Computed values

r2SCAN+rVV10 run on epitaxial Cu film lattice-matched in plane to bare W-terminated WC(0001), film thickness of 2 monolayers finished: work function Φ = 3.90 eV, shortest adlayer–W(substrate) interatomic distance, first adlayer = 2.65 Å, Bader charge per atom in the first layer = -0.19 e, magnitude of the Hirshfeld spin moment per top-layer atom = 0.00 Bohr magnetons, d-band center of the top layer relative to the Fermi level = -2.38 eV
rev-vdW-DF2 run on an adlayer of atomic N on Sc/Si-terminated ScSi(010) (axes c < a < b), 1.16 nm² cell (remark: the surface itself rearranges) finished: Φ at 14.6 adsorbates per nm² = 3.63 eV, q_Bader per adsorbate (average, 14.6 nm⁻²) = -2.08 e, Φ at 15.5 adsorbates per nm² = 3.26 eV, q_Bader per adsorbate (average, 15.5 nm⁻²) = -2.07 e
PBEsol on rescaled r2SCAN geometries run on ScAl₃ (No. 221), unsupported 0.71-nm-thick nanosheet with (111) faces, made, slab of 3 atomic layers, ordered O adlayer (3.5 atoms/nm²) on the top surface (remark: this method missed its lab check on elements' work functions) finished: work function Φ averaged over both faces = 4.29 eV
RPBE//r2SCAN+rVV10 run on initially unpassivated platinum (111) surface with oxygen adsorbed to an areal density of 3.7 atoms/nm², simulation cell with a 0.80 nm² cross-section parallel to the surface (remark: r2SCAN+rVV10 missed its lab check on level shifts; r2SCAN+rVV10's magnetism here may be an artefact) finished: work function Φ = 5.62 eV, work function change relative to the unmodified surface = 0.12 eV
rev-vdW-DF2 run on adsorbed N atoms on γ-TiAl(110) with Al termination, 1.37 nm² of surface per periodic cell finished: Φ at 0.7 adsorbates per nm² = 4.24 eV, q_Bader per adsorbate (average, 0.7 nm⁻²) = -2.01 e, Φ at 2.2 adsorbates per nm² = 4.15 eV, q_Bader per adsorbate (average, 2.2 nm⁻²) = -2.02 e
RPBE on rescaled r2SCAN geometries run on Ir (No. 225), free-standing [100] nanowire (d = 1 nm), 21-atom repeat unit (remark: this method missed its lab check on elements' work functions) finished: work function = 4.99 eV
rev-vdW-DF2 run on C overlayer of adatoms on Si-terminated Mo₅Si₃(110), 1.01 nm² of surface per periodic cell (remark: the surface itself rearranges) finished: Φ at 12.9 adsorbates per nm² = 5.39 eV, q_Bader per adsorbate (average, 12.9 nm⁻²) = -1.80 e
rev-vdW-DF2 run on an adlayer of atomic Ta on N-terminated ε-TaN(10-11), 1.12 nm² cell finished: Φ at 0.9 adsorbates per nm² = 3.84 eV, q_Bader per adsorbate (average, 0.9 nm⁻²) = 0.81 e, Φ at 14.3 adsorbates per nm² = 4.38 eV, q_Bader per adsorbate (average, 14.3 nm⁻²) = 0.21 e
RPBE//r2SCAN+rVV10 run on initially unpassivated copper (111) surface with fluorine adsorbed to an areal density of 27.3 atoms/nm², simulation cell with a 0.66 nm² cross-section parallel to the surface (remark: a rebuilt layer, which a real surface needn't reach; r2SCAN+rVV10 missed its lab check on level shifts) finished: work function Φ = 5.69 eV, work function change relative to the unmodified surface = 1.03 eV
RPBE on rescaled r2SCAN geometries run on AlRh (No. 221), free-standing [110] nanowire (d = 1.52 nm), wire stoichiometry Al₂₉Rh₂₉, 58 atoms in the 1D unit cell (remark: this method missed its lab check on elements' work functions) finished: work function = 4.07 eV
r2SCAN+rVV10 run on pseudomorphic Au/Al(111), film thickness of 2 monolayers finished: work function Φ = 5.31 eV, shortest adlayer–Al(substrate) interatomic distance, first adlayer = 2.69 Å, magnitude of the Hirshfeld spin moment per top-layer atom = 0.00 Bohr magnetons, d-band center of the top layer relative to the Fermi level = -3.77 eV
r2SCAN+rVV10 run on pseudomorphic Mo/W(100), film thickness of 2 monolayers (remark: the slab's magnetism may be an artefact) finished: work function Φ = 3.90 eV, shortest adlayer–W(substrate) interatomic distance, first adlayer = 2.76 Å, Bader charge per atom in the first layer = 0.12 e, magnitude of the Hirshfeld spin moment per top-layer atom = 0.04 Bohr magnetons, d-band center of the top layer relative to the Fermi level = 0.04 eV
rev-vdW-DF2 run on an adlayer of CO on Ni-terminated δ-Ni2Si(100) (axes b < a < c), 1.05 nm² cell finished: Φ at 7.6 adsorbates per nm² = 5.76 eV, q_Bader per adsorbate (average, 7.6 nm⁻²) = -0.16 e, Φ at 8.6 adsorbates per nm² = 5.75 eV, q_Bader per adsorbate (average, 8.6 nm⁻²) = -0.17 e, Φ at 9.6 adsorbates per nm² = 5.72 eV, q_Bader per adsorbate (average, 9.6 nm⁻²) = -0.18 e
rev-vdW-DF2 run on adlayer of atomic Ti on Si/Ti-terminated C54-TiSi2(131) (axes a < b < c), 1.11 nm² of surface per periodic cell (remark: the surface itself rearranges; lies above a mixture of thinner and denser layers in rev-vdW-DF2) finished: Φ at 3.6 adsorbates per nm² = 3.47 eV, q_Bader per adsorbate (average, 3.6 nm⁻²) = 0.71 e
rev-vdW-DF2 run on an adlayer of N(CH3)2 on Mo(321), 1.11 nm² cell (remark: a forced packing, past saturation) finished: Φ at 7.2 adsorbates per nm² = 2.79 eV, q_Bader per adsorbate (average, 7.2 nm⁻²) = -0.56 e, Φ at 8.1 adsorbates per nm² = 2.75 eV, q_Bader per adsorbate (average, 8.1 nm⁻²) = -0.55 e
r2SCAN+rVV10 run on pseudomorphic Fe/Cu(100), 1 ML coverage finished: work function Φ = 4.66 eV, shortest adlayer–Cu(substrate) interatomic distance, first adlayer = 2.56 Å, Bader charge per atom in the first layer = 0.14 e, magnitude of the Hirshfeld spin moment per top-layer atom = 2.98 Bohr magnetons, d-band center of the top layer relative to the Fermi level = -1.26 eV
r2SCAN+rVV10 run on pseudomorphic Zn on Rh(110), 1 monolayer (remark: the slab's magnetism may be an artefact) finished: work function Φ = 4.31 eV, shortest adlayer–Rh(substrate) interatomic distance, first adlayer = 2.57 Å, Bader charge per atom in the first layer = 0.30 e, magnitude of the Hirshfeld spin moment per top-layer atom = 0.00 Bohr magnetons
r2SCAN+rVV10 run on pseudomorphic Co on Al(110), 2 monolayers finished: work function Φ = 3.98 eV, shortest adlayer–Al(substrate) interatomic distance, first adlayer = 2.42 Å, magnitude of the Hirshfeld spin moment per top-layer atom = 1.97 Bohr magnetons, d-band center of the top layer relative to the Fermi level = -1.71 eV
RPBE on rescaled r2SCAN geometries run on NbP (No. 109), free-standing [110] nanowire (d = 0.42 nm), wire stoichiometry Nb₂P₂, 4 atoms in the 1D unit cell (remark: this method missed its lab check on elements' work functions; the relaxation wasn't fully converged) finished: work function = 4.28 eV
PBEsol run on Co (P63/mmc), free-standing 2.97 nm thick (0001) film, 15 atomic layers (remark: this method missed its lab check on elements' work functions) finished: work function = 5.12 eV
RPBE on rescaled r2SCAN geometries run on Ru (No. 194), unsupported 0.43-nm-thick nanosheet with (0001) faces, made, 2 monolayers (remark: this method missed its lab check on elements' work functions) finished: work function = 4.88 eV
r2SCAN+rVV10 run on one Ir atom on free-standing graphene with a single C vacancy whose 3 rim atoms are replaced by N, where it lands, in a periodic sheet of 71 atoms finished: electron work function at the surface on the atom's side = 4.03 eV
rev-vdW-DF2 run on adlayer of Me-amd on Al-terminated θ-CuAl2(001), 1.83 nm² cell, Me-amd: N,N'-dimethylacetamidinate (remark: the surface itself rearranges; a forced packing, past saturation) finished: Φ at 4.4 adsorbates per nm² = 1.83 eV, q_Bader per adsorbate (average, 4.4 nm⁻²) = -1.00 e
r2SCAN+rVV10 run on pseudomorphic Ta on Ru(0001), 1 monolayer finished: work function Φ = 5.49 eV, shortest adlayer–Ru(substrate) interatomic distance, first adlayer = 2.82 Å, Bader charge per atom in the first layer = 0.29 e, magnitude of the Hirshfeld spin moment per top-layer atom = 0.00 Bohr magnetons, d-band center of the top layer relative to the Fermi level = 0.92 eV